Calculated properties

Ti2ZnN in P63/mmc, Sb substituting for Zn, 1 in 8 / r²SCAN+SOC / DOS within ~0.4 eV of EF: 0.446 states/eV per atom